Calculated properties

Ga6Ni6Zr (Immm) / r²SCAN / formation enthalpy -0.46 eV per atom
As2Co2Nd (I4/mmm) / r²SCAN / formation enthalpy -0.73 eV per atom